Computed values

Crystal & System & Functional & Bond length F-Al [Å] \\
\hline
gaseous fluorodimethylaluminium (AlMe2F) & F atom (bonded to Al), in the isolated-molecule limit & r²SCAN+rVV10 & 1.66 \\